DFT results

formula	space group	system	theory	remark	energy gain over off-centre hydrogen on a vacant cobalt site, with any replaced atom transferred to the bulk [eV]
Co	Fm-3m	interstitial H, 108-site supercell	r²SCAN	not checked against measurements; r2SCAN overstates cobalt's moment	1.38